Simulation summary

formula & space group & case & method & result \\
\hline
monoclinic Ni3Co3Fe & Cm & - & MACE-MPA-0 (machine-learned potential) & bulk modulus 196 GPa \\
monoclinic ordered Sb2S0.5Se2.5 & C2/m & -3.6% biaxial strain in the (001) plane, other dimensions held & GGA-PBEsol & density of states within about 0.2 eV of the Fermi level 0.201 states/eV per atom; energy relative to the unstrained cell 23.38 meV/atom; mean in-plane stress, positive in tension -4.008 GPa \\